First-principles data

Within LC-ωPBE-D3(BJ)/SMD//B3LYP-D4 with no outer waters, the aqueous conversion of [GeCl2(OH)2(H2O)] (trigonal bipyramidal, singlet) to [GeCl2(OH)2] (tetrahedral, singlet) (balanced by liquid water) (remark: not checked against measurements) is found to have a Gibbs energy change under standard-state conditions at 25 °C of -24.4 kJ/mol. the aqueous conversion of [Hf(C2H3O2)(OH)4(H2O)]⁻ (octahedral, singlet, ligand bound by 1 carboxyl O) to [Hf(C2H3O2)(OH)4]⁻ (octahedral, singlet, ligand bound by 2 carboxyl O) (balanced by liquid water; ligand, in any protonation state: acetate) was studied in ωB97M-V/SMD//B3LYP-D4 with 12 explicit outer waters and a learned potential's vibrations (remark: not checked against measurements; unsure by about 10 kJ/mol), where its Gibbs energy change under standard-state conditions at 25 °C equals 17.0 kJ/mol. Within r2SCAN-D4/SMD//B3LYP-D4 with no outer waters, the aqueous conversion of [Co(C2H3N3)(H2O)5]²⁺ (octahedral, quartet, ligand bound by 1 ring N, protonated at ring N) to [Co(C2H3N3)(H2O)4]²⁺ (trigonal bipyramidal, quartet, ligand bound by 1 ring N, protonated at ring N) (balanced by liquid water; ligand, in any protonation state: 1,2,4-triazole) (remark: not checked against measurements) is found to have a Gibbs energy change under standard-state conditions at 25 °C of 27.5 kJ/mol. Within LC-ωPBE-D3(BJ)/SMD//B3LYP-D4 with no outer waters, the aqueous conversion of [NbO(C3H2O4)(OH)(H2O)2] (distorted octahedral, singlet, ligand bound by 2 carboxyl O) to [NbO(C3H3O4)(OH)2(H2O)2] (octahedral, singlet, ligand bound by 1 carboxyl O, protonated at carboxyl O) (balanced by liquid water; ligand, in any protonation state: malonate) (remark: not checked against measurements) is found to have a Gibbs energy change under standard-state conditions at 25 °C of 5.0 kJ/mol. Within LC-ωPBE-D3(BJ)/SMD//B3LYP-D4 with no outer waters, the aqueous conversion of [TiO(C4H6O6)(H2O)4]²⁺ (distorted octahedral, singlet, ligand bound by 1 carboxyl O, protonated at alcohol O ×2 and carboxyl O ×2) to [TiO(C4H6O6)(H2O)3]²⁺ (octahedral, singlet, ligand bound by 1 alcohol OH and 1 carboxyl O, protonated at alcohol O, carboxyl O ×2 and coordinated alcohol O) (balanced by liquid water; ligand, in any protonation state: L-tartrate) (remark: not checked against measurements) is found to have a Gibbs energy change under standard-state conditions at 25 °C of -7.4 kJ/mol. Within r2SCAN-D4/SMD//B3LYP-D4 with no outer waters, the aqueous conversion of [Mn(NH2OH)(H2O)5]²⁺ (octahedral, sextet, ligand bound by 1 O on N, protonated at amine N) to [Mn(NH2OH)(H2O)5]²⁺ (octahedral, sextet, ligand bound by 1 O on NH, protonated at coordinated O on N) (ligand, in any protonation state: hydroxylamine) (remark: not checked against measurements) is found to have a Gibbs energy change under standard-state conditions at 25 °C of 13.3 kJ/mol. Within r2SCAN-D4/SMD//B3LYP-D4 with no outer waters, the aqueous conversion of [Zr(C5H7O2)(OH)3(H2O)] (distorted octahedral, singlet, ligand bound by 2 carbonyl O) to [Zr(C5H7O2)(OH)3] (trigonal bipyramidal, singlet, ligand bound by 2 carbonyl O) (balanced by liquid water; ligand, in any protonation state: acetylacetonate) (remark: not checked against measurements) is found to have a Gibbs energy change under standard-state conditions at 25 °C of 19.7 kJ/mol. the transformation of the singlet [AlF4(H2O)2]⁻ octahedron into the singlet [AlF4(H2O)]⁻ trigonal bipyramid with water as solvent (balanced by liquid water) was studied in r2SCAN-D4/SMD//B3LYP-D4 with no outer waters (remark: not checked against measurements), where its Gibbs energy change under standard-state conditions at 25 °C equals -9.1 kJ/mol. the aqueous conversion of [Fe(CN)5(H2O)]³⁻ (octahedral, singlet, ligand bound by 5 C) to [Fe(CN)5]³⁻ (trigonal bipyramidal, quintet, ligand bound by 5 C) (balanced by liquid water; ligand, in any protonation state: cyanide) was studied in r2SCAN-D4/SMD//B3LYP-D4 with no outer waters (remark: not checked against measurements; a species may have a lower form), where its Gibbs energy change under standard-state conditions at 25 °C equals 138.8 kJ/mol. Within LC-ωPBE-D3(BJ)/SMD//B3LYP-D4 with no outer waters, the aqueous conversion of [Ru(NH2OH)(H2O)5]³⁺ (octahedral, doublet, ligand bound by 1 amine N, protonated at O on N) to [Ru(NH2OH)(H2O)5]³⁺ (octahedral, doublet, ligand bound by 1 O on N, protonated at amine N) (ligand, in any protonation state: hydroxylamine) (remark: not checked against measurements) is found to have a Gibbs energy change under standard-state conditions at 25 °C of 3.8 kJ/mol. the aqueous conversion of [Cu(C3H2O4)(H2O)3] (square pyramidal, doublet, ligand bound by 2 carboxyl O) to [Cu(C3H2O4)(H2O)4] (octahedral, doublet, ligand bound by 2 carboxyl O) (balanced by liquid water; ligand, in any protonation state: malonate) was studied in PBE0-D3(BJ)/SMD//B3LYP-D4 with no outer waters (remark: not checked against measurements), where its Gibbs energy change under standard-state conditions at 25 °C equals 5.9 kJ/mol. Within ωB97M-V/SMD//B3LYP-D4 with no outer waters, the aqueous conversion of [Ce(H3SiO4)(H2O)7]²⁺ (dodecahedral, doublet, ligand bound by 1 O, protonated at O ×3) to [Ce(H3SiO4)(H2O)6]²⁺ (capped trigonal prismatic, doublet, ligand bound by 1 O, protonated at O ×3) (balanced by liquid water; ligand, in any protonation state: silicate) (remark: not checked against measurements) is found to have a Gibbs energy change under standard-state conditions at 25 °C of 7.7 kJ/mol. the aqueous conversion of [Cu(C2H6O7P2)(H2O)3] (square pyramidal, doublet, ligand bound by 2 phosphoryl O, protonated at alcohol O and phosphoryl O ×2) to [Cu(C2H6O7P2)(H2O)4] (square pyramidal, doublet, ligand bound by 1 phosphoryl O, protonated at alcohol O and phosphoryl O ×2) (balanced by liquid water; ligand, in any protonation state: 1-hydroxyethane-1,1-diphosphonate) was studied in ωB97M-V/SMD//B3LYP-D4 with no outer waters (remark: not checked against measurements), where its Gibbs energy change under standard-state conditions at 25 °C equals 14.7 kJ/mol. Within LC-ωPBE-D3(BJ)/SMD//B3LYP-D4 with no outer waters, the aqueous conversion of [Mg(C6H5O7)(H2O)3]⁻ (octahedral, singlet, ligand bound by 1 alcohol OH and 2 carboxyl O, protonated at coordinated alcohol O) to [Mg(C6H5O7)(H2O)2]⁻ (square pyramidal, singlet, ligand bound by 1 alcohol OH and 2 carboxyl O, protonated at coordinated alcohol O) (balanced by liquid water; ligand, in any protonation state: citrate) (remark: not checked against measurements) is found to have a Gibbs energy change under standard-state conditions at 25 °C of 13.7 kJ/mol. the aqueous conversion of [Ag(C2H7NO)(H2O)]⁺ (distorted T-shaped, singlet, ligand bound by 1 alcohol OH and 1 amine N, protonated at coordinated alcohol O) to [Ag(C2H7NO)(H2O)2]⁺ (T-shaped, singlet, ligand bound by 1 amine N, protonated at alcohol O) (balanced by liquid water; ligand, in any protonation state: ethanolamine) was studied in r2SCAN-D4/SMD//B3LYP-D4 with no outer waters (remark: not checked against measurements), where its Gibbs energy change under standard-state conditions at 25 °C equals 6.0 kJ/mol. the aqueous conversion of [Zn(NH2OH)(OH)(H2O)4]⁺ (octahedral, singlet, ligand bound by 1 amine N, protonated at O on N) to [Zn(NH2OH)(OH)(H2O)2]⁺ (tetrahedral, singlet, ligand bound by 1 amine N, protonated at O on N) (balanced by liquid water; ligand, in any protonation state: hydroxylamine) was studied in PBE0-D3(BJ)/SMD//B3LYP-D4 with no outer waters (remark: not checked against measurements), where its Gibbs energy change under standard-state conditions at 25 °C equals 1.2 kJ/mol.